Y3Pt8In (R3m) by DFT (r2SCAN) -> shortest Pt–Pt distance 2.67 Å, minimum platinum–indium bond distance d_min 2.99 Å, minimum yttrium–platinum bond distance d_min 3.04 Å
ZrZnAl (P6_3/mmc) by DFT (r2SCAN) -> mean Bader basin volume V_Bader of Zr 16.1 Å3, mean Bader basin volume V_Bader of Zn 21.4 Å3, mean Bader basin volume V_Bader of Al 14.7 Å3
Nb6SnSb (Amm2) by DFT (r2SCAN) -> enthalpy of formation -0.21 eV atom⁻¹
C15H15F2N3O4S (P-1) by r2SCAN+rVV10 -> average Bader charge of C 0.26 e, average Bader charge of H 0.15 e, average Bader charge of O -0.92 e, average Bader charge of N -0.79 e, average Bader charge of S 1.28 e, average Bader charge of F -0.70 e
HoPdAl (Pnma) by DFT (r2SCAN) -> mean atomic volume 19.4 Å³ per atom
La2Ag3Ga (Pmm2) by DFT (r2SCAN) -> unscreened Drude plasma frequency ħω_p 3.53 eV, smallest eigenvalue of the unscreened plasma frequency tensor 3.04 eV, lowest bulk plasmon energy 10.99 eV, localised surface plasmon Q factor (−ε1/ε2) for 633 nm light 0.50, αs (opaque sample) 37 %, daylight transmittance of a 10 nm film 34 %
TlCu2Br3 (Cmcm) by r2SCAN+rVV10 -> hole effective mass along the c axis 1.5 m_e, a-axis hole mass mh,a 3.6 m_e, b-axis hole effective mass 7.3 m_e
Sr4Ag2Ga (R-3m) by DFT (r2SCAN) -> unscreened Drude plasma frequency ħω_p 2.66 eV, lowest bulk plasmon energy 7.25 eV, localised surface plasmon Q factor (−ε1/ε2) for 633 nm light 1.2, αs (opaque sample) 37 %, daylight transmittance of a 10 nm film 53 %, width of the hyperbolic region 0.00 eV
Ba2Ni3O8 (C2/m) by r2SCAN+U -> n(Ba 5p) per atom summed over filled states 5.8, normalized first moment of the occupied Ba 5p projected density of states about the VBM -10.87 eV, n(Ni 3d) per atom summed over filled states 8.0, normalized first moment of the occupied Ni 3d projected density of states about the VBM -3.89 eV, n(O 2p) per atom summed over filled states 5.0, normalized first moment of the occupied O 2p projected density of states about the VBM -2.79 eV
Ta5Mn (P4/mmm) by DFT (r2SCAN) -> ε″ (interband, 0.5 eV) 87, ε″ (interband, 0.75 eV) 37, ε″ (interband, 1 eV) 20, ε″ (interband, 1.25 eV) 21, ε″ (interband, 1.5 eV) 25, ε″ (interband, 2 eV) 22
Mg2Ag4In (P1) by DFT (r2SCAN) -> Ag 4d contribution to N(EF) in states per eV per Ag atom 0.037, In 5s contribution to N(EF) in states per eV per In atom 0.067, In 5p contribution to N(EF) in states per eV per In atom 0.63
Hf5ZrN6 (C2/m) by DFT (r2SCAN) -> EFG tensor eigenvalue Vzz for Zr -0.32 ×10²¹ V/m², EFG asymmetry parameter η at the Zr site 0.09, magnitude of CQ(Zr) 1.34 MHz, frequency of the uppermost Zr NQR line 0.402 MHz